r²SCAN predicts that an In atom (bonded to 5 O at 2.10 to 2.23 Å) in low-density amorphous structure of InGaZnO₄ at 5.24 grams per cubic centimetre (undefected host, quenched structure no. 4) (remark: such values missed their lab check, which had only other elements; a learned potential made the glass) has a quadrupole coupling C_Q of ¹¹⁵In of 315 MHz and a field-gradient asymmetry η of 0.44.